[r²SCAN+rVV10] MnI₂·2H₂O (space group Immm, no. 71): maximum atomic magnetic moment μ_max = 4.04 Bohr magnetons, spontaneous magnetization = 0.00 T, E(lowest non-FM order) − E(FM) = -55.9 meV per magnetic atom
[r²SCAN+U] KMn₂O₄ (space group P2₁/m, no. 11): calculated lowest direct bandgap = 1.55 eV
[r²SCAN+U fit to orders, Monte Carlo] BaFe₂(PO₄)₂ (space group R3̄, no. 148): antiferromagnetic ordering temperature T_N by total-energy mapping = 61 K
[HSE06 hybrid DFT] LiScZr₂O₆ (space group Pmn2₁, no. 31): calculated Eg = 5.70 eV
[r2SCAN meta-GGA] FePdGe2 (space group P21/m): volume = 14.9 Å^3/atom
[an optimally tuned hybrid (PBE-based)] LaCuS₂ (space group P2₁/c, no. 14): tuned short-range exact-exchange admixture = 24.4 %, Wannier function spread (tuning orbital) = 0.77 Å²
[r²SCAN+rVV10] Cs2MgHgF6 (space group P4/mmm): volume = 16.5 Å^3/atom
[r2SCAN meta-GGA] Ni₃SiC (space group Pm3̄m, no. 221): ρ_calc = 6.94 g/cm3, formation energy with respect to competing phases = 456 meV atom⁻¹, cohesive energy = 5.14 eV atom⁻¹, DOS at the Fermi level = 0.42 per eV per atom